[SCAN] ordered Sc0.75Al0.25N [Pm], biaxially strained by -2% in the (010) plane: calculated minimum vertical band gap = 1.905 eV
[optB88-vdW] HfPtS4 [P2/m], biaxially strained by +1% in the (100) plane: calculated minimum vertical band gap = 0.957 eV
[DFT (PBE)] PdMnSbBi [P3m1] (remark: doubtful: it includes the strain energy of another functional's geometry): heat of formation = -0.1 eV atom⁻¹
[PBE+D3(BJ)] CuZnCl4 [P-4m2], biaxially strained by -2.25% in the (001) plane: volume per atom = 23 A^3/atom
[rev-vdW-DF2] NiI2 [R-3m], at p = 3 GPa: volume per atom = 26 A^3/atom
[DFT (r2SCAN)] LiRuCd2 [Fm-3m] (remark: doubtful: it includes the strain energy of another functional's geometry): heat of formation = 0.1 eV atom⁻¹
[PBE+D3(BJ)] La2S2Se [P-3m1]: theoretical density = 3.777 g/cm^3, average nearest-neighbor distance = 2.745 angstrom, length of lattice vector a = 4.592 angstrom, length of lattice vector c = 10.13 angstrom, average of the 4 shortest interatomic distances from the La site = 2.766 angstrom
[AM05] MnB2 [P6/mmm], biaxially strained by -1.2% in the (11-20) plane (remark: not the ground state): total magnetic moment per atom = 0.6 μB per atom [experiment: unstrained MnB2 (AlB2 type, P6/mmm): saturation moment per atom = 0.0633 μB]
[vdW-DF-cx] Pd2Si [P6_3/mmc]: calculated bandgap energy = 0.0 eV [experiment: Pd2Si (P-62m): band gap = 0 eV (a metal, no gap)]
[LDA+U] RbCaF3 [Pm-3m] (remark: without LO-TO splitting): maximum zone-center phonon frequency (no LO-TO splitting) = 457 1/cm
[DFT (PBE)] Cs2PbGeI6 [P4/mmm], at 6 GPa: relative volume variation = -20.23 %
[rev-vdW-DF2] WPtS4 [P-6m2]: volume per atom = 19 A^3/atom